Calculated properties

GGA-PBE run on Pt2Cu3 [I4/mmm, no. 139] finished: volume = 13.4 Å³/atom